Computed values

Task: estimate the PBEsol on HSE06 geometries result for Mn on the Ga site adjacent to Cd on the Ga site in GaN (charge 0, spin 3/2, about Cs symmetry, nucleus: Ga with 4 N at 1.93 to 1.96 Å, 3.21 Å from the atom with the most spin, mean of 2 alike) (remark: the isotropic part lacks core polarization).
Answer: isotropic ⁶⁹Ga hyperfine coupling a 36.7 MHz and axial ⁶⁹Ga hyperfine coupling b (A∥ = a + 2b) 2.51 MHz

Task: estimate the HSE result for Li on the Ga site adjacent to Ca on the Ga site in monoclinic Ga2O3 (charge -2, spin 1/2, on the Ga site with 4 O at a mean 1.84 Å and the Ga site with 6 O at a mean 2.00 Å, about C1 symmetry, nucleus: Ga with 4 O at 1.78 to 1.89 Å, 3.01 Å from the atom with the most spin) (remark: the isotropic part lacks core polarization).
Answer: isotropic ⁶⁹Ga hyperfine coupling a -7.42 MHz and axial ⁶⁹Ga hyperfine coupling b (A∥ = a + 2b) 0.55 MHz

Task: estimate the r2SCAN on HSE06 geometries result for a Ta interstitial defect in GaAs (charge +2, spin 3/2, about Td symmetry, nucleus: Ga with 4 As at 2.45 to 2.46 Å, 8.39 Å from the atom with the most spin, mean of 24 alike) (remark: the isotropic part lacks core polarization; in a test radical the isotropic part was over 25% off the all-electron value).
Answer: isotropic ⁶⁹Ga hyperfine coupling a 1.44 MHz and axial ⁶⁹Ga hyperfine coupling b (A∥ = a + 2b) 0.13 MHz